Ta2MoRh9 in P4/mmm, neutral Mo vacancy, 48-atom cell, from the pure elements by DFT (r2SCAN) => formation energy 2.2 eV
cadmium selenide (CdSe) in Fm-3m, Lu_{Cd}, 1 in 16 by PET-MAD-S 1.6 (machine-learned potential) => substitution energy -3.5 eV